Within rev-vdW-DF2, H2O* → OH* + H* on acac-precovered Ru(10-15) (1.8 acac/nm²) (1.69 nm² cell, acac: acetylacetonate) (remark: this method missed its lab check on clean surfaces' barriers; the barrier may be far too high, as the path may not begin at the reactant's lowest pose; the clean surface's cell may differ in width) is found to have an energy of the transition state less that on the clean surface, both relative to the gas of 0.24 eV.